trigonal AlPd2Mg6 [P-3m1]; HISS; calculated Eg 0.0 eV
tetragonal Ga2CdZr [P4/mmm]; LDA; cell volume per atom 17 Å3/atom
cubic Rh4Sc4TeS3 [P-43m]; PBEsol; bulk modulus B0 129 GPa
trigonal Sn2SrTe3 [P-3m1]; PBEsol; Debye characteristic temperature from elastic data 211.7 K
rhombohedral InAuS2 [R-3m]; LAK (remark: doubtful); orientationally averaged effective hole mass (harmonic average) 0.647 m₀
GeTiO4 [Cc]; r2SCAN; enthalpy of formation -2.5 eV atom⁻¹
orthorhombic scandium digermanide [Cmcm]; HSE12s (remark: without LO-TO splitting); highest-frequency Γ mode without LO–TO splitting 282 1/cm
rhombohedral AlIn2Sc2N5 [R-3m], pressurized to 1.5 GPa; SOGGA; calculated Eg 1.3 eV
orthorhombic AgTiB [Cmcm], (100) plane strained biaxially by +1.2%; MACE-MPA-0 (machine-learned potential) (remark: without LO-TO splitting); highest-frequency Γ mode without LO–TO splitting 786 1/cm
monoclinic ZrTeS4 [P2/m], [100], [010] shear strain component = +1.8%; HSE06+D3; calculated min. direct gap 1.612 eV; strain energy per atom 0.113 meV per atom; shear stress 0.089 GPa
TiAl3-type InPd3 [I4/mmm]; r2SCAN; basal-plane ρλ 12.70 10⁻¹⁶ Ω m²; ρλ figure of merit for c-axis transport 9.558 10⁻¹⁶ Ω m²
orthorhombic SnMg2Ca2Ge [Imma]; r²SCAN+SOC (remark: doubtful: the gap is so narrow that the bands may be crossed or inverted); calculated Eg 0.1 eV